{"compound": "LaNaGeO4", "space_group": "P4/nmm, no. 129", "system": "same cell size and shape as NaLaHfO4", "method": "r²SCAN", "average nearest-neighbor distance at the 5-coordinate Ge site [Å]": 1.957}